polar orthorhombic (Pca21) Hf0.75Zr0.25O2 with Ba on 3.12% of the cation sites and compensating vacancies on 1.56% of the O sites, stress-free, one quasi-random Hf23Zr8BaO63 cell, single domain, axis 1 the long one and 3 along the polarization as counted from fluorite by LDA (remark: not checked against measurements) => elastic tensor component C11 400 GPa, elastic tensor component C22 371 GPa, elastic tensor component C33 367 GPa, elastic tensor component C23 123 GPa, elastic tensor component C13 126 GPa, elastic tensor component C12 156 GPa
Al on Ga's site with added F near the interface of amorphous SiO2 on amorphous InGaZnO4 (model 2), 4.1 Å deep in a-InGaZnO4, measured from interface 1 by HISS (remark: one site in one model; shallow levels aren't counted; includes a wider rearrangement of the stack) => equilibrium charge state for EF = E_VBM of a-InGaZnO4 1 e, defect charge state with the Fermi level at the conduction band edge of amorphous InGaZnO4 -1 e
NbP (space group I4_1md) by RPBE//rev-vdW-DF2 (remark: not checked against measurements) => ΔfH at T = 298 K, harmonic, referenced to Nb(s) + black P -1.011 eV per atom
MoF6 adsorbed on bare Si0.5Ge0.5(100), with buckled dimers (p(2×2)), coverage 0.82 per nm², intact by r²SCAN+rVV10 (remark: partly dissociated, with a bond stretched by over 18%; the gap nearly closes, so it's sensitive to the cell and method; one random arrangement of the alloy) => slab deformation energy 0.72 eV, molecular deformation energy on adsorption 3.27 eV, adsorbate-surface interaction energy E_int at the adsorbed geometry -6.56 eV, nonlocal vdW term of the adsorption energy -0.27 eV
GaN(0001), with OH on three in four of the top Ga atoms and H2O on the rest, band of the O-H stretch of hydrogen-bonded OH2 bonded to Ga (the 5th highest in wavenumber of 5 such; one mode per cell), 1.0 nm² cell by r²SCAN+rVV10 (remark: the slab has an unscreened polarization field) => bond length averaged over the stretching bonds 1.026 Å, longitudinal interatomic force constant (Cartesian IFC) of the bond 25.8 eV/Å², HB length (H...O) 1.61 Å
gaseous Rh(CO)(PF3), name: carbonyl(trifluorophosphine)rhodium by ωB97M-V//ωB97X-D3(BJ) (remark: not checked against measurements; spin-contaminated) => ionisation energy (vertical) 8.09 eV
clean Cu(111) surface versus an a-SiO2 surface with 4.1 OH groups per nm², initial uptake of isopropoxodimethylaluminium after the inhibitor acetic acid (100 Pa; a layer with a one-molecule gap in each cell wherever it stays), precursor supplied at 10 Pa by transition-state theory on optB88-vdW//r²SCAN+rVV10 (no better than guessing on published processes) (remark: r2SCAN+rVV10 missed its lab check on sticking probabilities; first steps on ideal surfaces, not a film's selectivity; one patch of a glass that a learned potential made; the reference surface relaxed to a lower form; the slab has a lower form; this approach missed its lab check on selectivity; uptake on Cu(111) may be too low) => log10 of the uptake rate ratio of Cu(111) to SiO2 at 150 °C 0.0
one Mg atom on defect-free freestanding single-layer 1H-MoTe2 by RPBE on r²SCAN+rVV10 geometries (remark: not checked against measurements) => through-sheet diffusion barrier from where the atom lands 2.40 eV
GaSb, germanium atom occupying an antimony lattice site, BTE-RTA, T = 300 K, q = -1, n_def = 1e20 cm⁻³, carrier-phonon scattering not included by PBEsol (partly with r²SCAN force constants) + T-matrix and Boltzmann transport (remark: the same calculation in r2SCAN missed its lab check on dopants that give free carriers; the defect's scattering is probably a little low; the host's gap nearly or wholly closes in this functional) => frequency below which phonons contribute 50% of κL 1.1 THz, phonon MFP at 50% thermal conductivity accumulation 430 nm
(Al, F) co-doped rutile TiO2 with 1 Al replacing Ti and 1 F replacing O in 8 formula units, most stable structure found, P1 symmetry, monodomain (101) film epitaxially constrained to MoO2, axes referred to ideal rutile, evaluated at fixed strain and 0 K by r²SCAN+rVV10 with PBEsol's Born charges and ε∞ (remark: this method missed its lab check; functionals disagree on how polar it is; for one orientation of the dopants; the cell is polar, so this may be a frozen ferroelectric's response; undoped rutile TiO2 comes out much too soft) => large-signal εr (E ⊥ film plane, ±1 MV/cm) 109, P_ind normal to the film (E = 1 MV/cm, stiffer sense) 8.30 μC/cm2, stored energy density at an out-of-plane field of 1 MV/cm in the stiffer direction 3.85 J/cm³
tetragonal (P42/nmc) ZrO2 with Er on 6.25% of the cation sites and compensating vacancies on 1.56% of the O sites, stress-free, one quasi-random Zr30Er2O63 cell by r²SCAN+rVV10 => average Bader charge per Er atom 2.23 e, average Bader charge per Zr atom 2.70 e, average Bader charge per O atom -1.35 e
180° domain wall on (11-20) in R3c LiTaO3, Y wall at -3% equibiaxial strain transverse to Ps by r2SCAN => wall width 2ξ of a tanh profile 2.8 Å
atomic N adsorbed on bare Ge(100), with buckled dimers (p(2×2)), coverage 0.78 per nm² by r²SCAN+rVV10 (remark: the gap nearly closes, so it's sensitive to the cell and method; a bond of the surface opens) => Bader charge on the adsorbate (net, positive for electron loss) -1.49 e, VL shift upon adsorption -0.01 eV, size of the Hirshfeld-partitioned spin moment on the adsorbed species 0.13 μ_B
Hf(NMe2)4 adsorbed on a free monolayer of WS2, molecularly adsorbed at 0.72 per nm² by r²SCAN+rVV10 => closest nonbonded contact between adsorbate H and surface S 2.85 Å, largest change in Hf-N bond length on adsorption 0.012 Å
an α-In2Se3-type monolayer of In2S3, at +2% biaxial strain, uniform polarization reversal at fixed lattice, starting with the fourfold metal below and sixfold above, s is the path length over all atoms by r²SCAN+rVV10 (remark: not checked against measurements) => electric potential of the vacuum above relative to the vacuum below at s = 2.17 Å -0.42 V, electric potential of the vacuum above relative to the vacuum below at s = 2.47 Å 0.00 V
H interstitial in amorphous In-Ga-Zn-O (In:Ga:Zn = 3:2:1) by HSE06 (relaxed in HSE06) (remark: a learned potential made the glass; the activation energy is too high, to judge by measurements) => standard deviation among samples of the long-range migration barrier measured from the deepest site, charge +1 0.17 eV